compound  symmetry  system  method  result
SrCaNb$_{2}$O$_{6}$  No. 31  +0.75% uniaxial strain along [010]  r2SCAN  maximum first-shell Sr–neighbour separation r$_{max}$ 2.778 Å; average transverse strain -0.247 %
PbTiP2O8  C2/m, No. 12  -  MACE-MPA-0 (machine-learned potential)  enthalpy of formation -2.5 eV per atom
ScCu$_{2}$O$_{4}$  No. 88  -  r2SCAN  near-Fermi-level density of states (DOS, window half-width ≈ 0.4 eV) 0.254 states/eV per atom; spin polarization P close to the Fermi level 89.44 %; maximum atom-resolved spin moment 0.338 Bohr magnetons
In$_{3}$As$_{2}$Sb  No. 164  -1.2% uniaxial strain along [0001]  HSE06  near-Fermi-level density of states (DOS, window half-width ≈ 0.2 eV) 0.356 states/eV per atom
Ag$_{3}$AsS$_{4}$  No. 31  +2% biaxial strain in the (100) plane, other dimensions held  PBEsol  calculated minimum direct energy gap 0.223 eV
CaC$_{2}$  No. 139  at 8 GPa  GW (G₀W₀@PBE)  calculated band-gap energy 2.4 eV
C3H3N3S3  P-1  at 1 GPa  HSE06+D3(BJ)  calculated band-gap energy 2.9 eV
6H-ZnS  P63mc  +2% biaxial strain in the (10-10) plane, other dimensions held  vdW-DF  energy difference ΔE with respect to the unstrained lattice 7.252 meV/atom; avg. in-plane stress (+ = tension) 2.526 GPa